1. interstitial C at the Σ7 (321)[-111] symmetric tilt grain boundary in bcc W, GB doped with 1 C per 0.38 nm², tension along z (GB normal) at 0 K, ε_xx = ε_yy = 0, 60-site bicrystal, min. width 5.5 Å, inter-GB distance 13 Å, ε_zz referred to the undoped bicrystal length, σ_zz > 0 for tension: DFT (r2SCAN) normal traction at 0% strain -2.7 GPa, normal traction at 3% strain 10.2 GPa, normal traction at 6% strain 20.3 GPa, normal traction at 9% strain 28.2 GPa, normal traction at 12% strain 33.6 GPa, normal traction at 12.75% strain 27.0 GPa
2. fcc Cu Σ5(310)[001] symmetric tilt grain boundary with substitutional Pb, GB doped with 1 Pb per 0.20 nm², tension along z (GB normal) at 0 K, ε_xx = ε_yy = 0, 40-site bicrystal, min. width 3.6 Å, inter-GB distance 12 Å, ε_zz referred to the undoped bicrystal length, σ_zz > 0 for tension: DFT (r2SCAN) (remark: not fully relaxed) normal traction at 24% strain 7.3 GPa
3. perfect crystal of hcp Ru, 0 K tensile loading normal to (21-30), laterally clamped and unsheared, slip excluded by the minimal cell, tension-positive convention: RPBE normal traction at 0% strain 0.0 GPa, normal traction at 3% strain 14.1 GPa, normal traction at 6% strain 24.4 GPa, normal traction at 9% strain 31.6 GPa, normal traction at 12% strain 36.3 GPa, normal traction at 15% strain 39.1 GPa